First-principles data

We ran r²SCAN on YCsGeS4 [P21] and found that its density is 3.58 g/cm³, its energy above competing phases is -25 meV/atom and its cohesive energy is 4.42 eV/atom.
When Mg32Si15C [Im-3m] is calculated with r²SCANh, the density is 2.03 g/cm³ and the energy above competing phases is 35 meV/atom.
When Ra2HoSbO6 [Fm-3m] is calculated with r²SCAN, the density is 9.03 g/cm³ and the energy above competing phases is -122 meV/atom.
When Bi2BaLi2 [P4/nmm] is calculated with r²SCAN, the density is 6.66 g/cm³, the energy above competing phases is -20 meV/atom, the cohesive energy is 2.78 eV/atom and the states at Fermi level is 0.40 per eV per atom.
When FeSbS (P21/c) is measured, the density is 6.72 g/cm³ (gudmundite, measured on natural mineral). We ran r²SCAN on FeSbS [P21/c] and found that its density is 7.05 g/cm³, its energy above competing phases is 114 meV/atom and its cohesive energy is 3.64 eV/atom.
When BiKTe2 [R-3m] is calculated with PBEsol, the density is 5.80 g/cm³ and the energy above competing phases is -63 meV/atom.
We ran r²SCAN on Pt6MnW [P4/mmm] and found that its density is 19.27 g/cm³, its energy above competing phases is 11 meV/atom, its cohesive energy is 6.06 eV/atom and its states at Fermi level is 0.51 per eV per atom.
When La4ON2 [R-3m] (NM calculation) is calculated with r²SCAN+rVV10, the density is 6.77 g/cm³, the cohesive energy is 6.03 eV/atom and the states at Fermi level is 0.634 per eV per atom.